At the r²SCAN on r²SCAN+rVV10 geometries level, intact adsorbed OH on uncovered (111) face of copper (adsorbed at an areal density of 1.14/nm²) shows a surface work function in the presence of the adsorbate of 4.40 eV.

At the r²SCAN on r²SCAN+rVV10 geometries level, intact adsorbed EtCOOH on bare (110) face of RuAl (adsorbed at an areal density of 1.00/nm²) shows a surface work function in the presence of the adsorbate of 3.98 eV.

At the r²SCAN on r²SCAN+rVV10 geometries level, the adsorbed product of the step SiMe3* → SiMe2* + Me* (earlier: SiMe3(NMe2) dissociates at its bond to NMe2) on uncovered (111) face of aluminum (adsorbed at an areal density of 0.91/nm²) (remark: the product may have lower forms) shows a surface work function in the presence of the adsorbate of 3.69 eV.

According to r²SCAN on r²SCAN+rVV10 geometries, intact adsorbed O2 on adsorbate-free cubic-phase TaN(100) with structural distortion (adsorbed at an areal density of 0.65/nm²) (remark: the thin slab distorts; the surface is metastable, as it has a lower form; at best metastable, as a reacted form is lower) has a surface work function in the presence of the adsorbate of 3.75 eV.

At the r²SCAN on r²SCAN+rVV10 geometries level, reacted AlMe2Cl (inserted into a surface bond) on pristine C54 TiSi₂(001) (adsorbed at an areal density of 0.64/nm²) (remark: the thin slab distorts; the surface is metastable, as it has a lower form; other products may be lower) shows a surface work function in the presence of the adsorbate of 3.83 eV.

According to r²SCAN on r²SCAN+rVV10 geometries, reacted trisilylamine (split into H4NSi3 (on O and Ru) and 5 × H (on Ru)) on (0001) face of ruthenium with 25% of its hcp hollows filled by oxygen in a 2×2 superstructure (adsorbed at an areal density of 0.99/nm²) (remark: other products may be lower) has a surface work function in the presence of the adsorbate of 4.90 eV.

At the r²SCAN on r²SCAN+rVV10 geometries level, intact adsorbed aniline on half-monolayer (2×1) phase of O in triply coordinated sites on Mo(110) (adsorbed at an areal density of 0.89/nm²) shows a surface work function in the presence of the adsorbate of 4.18 eV.

According to r²SCAN on r²SCAN+rVV10 geometries, reacted SiH4 (split into SiH2 (on Ir and O) and 2 × H (on Ir)) on Ir(111), with a quarter layer of O in fcc hollows (2×2) (coverage 0.98 per nm²) (remark: other products may be lower) has a surface work function in the presence of the adsorbate of 5.50 eV.

According to r²SCAN on r²SCAN+rVV10 geometries, intact adsorbed CoCp(CO)2 on bare (100) face of TiN (adsorbed at an areal density of 0.86/nm²) (remark: partly dissociated, with a bond stretched by over 18%) has a surface work function in the presence of the adsorbate of 3.88 eV.

According to r²SCAN on r²SCAN+rVV10 geometries, reacted Mo(CO)6 (split into C5MoO5 (on Co and Si) and CO (on Co)) on adsorbate-free CoSi₂(111) cut to expose an intact Si-Co-Si sandwich layer (adsorbed at an areal density of 0.91/nm²) (remark: other products may be lower) has a surface work function in the presence of the adsorbate of 5.40 eV.

At the r²SCAN on r²SCAN+rVV10 geometries level, intact adsorbed PH3 on uncovered (111) face of rhodium (adsorbed at an areal density of 1.01/nm²) (remark: at best metastable, as a reacted form is lower) shows a surface work function in the presence of the adsorbate of 4.48 eV.

At the r²SCAN on r²SCAN+rVV10 geometries level, intact adsorbed SiH(NMe2)3 on bare (110) face of NiAl (adsorbed at an areal density of 1.08/nm²) (remark: at best metastable, as a reacted form is lower) shows a surface work function in the presence of the adsorbate of 2.63 eV.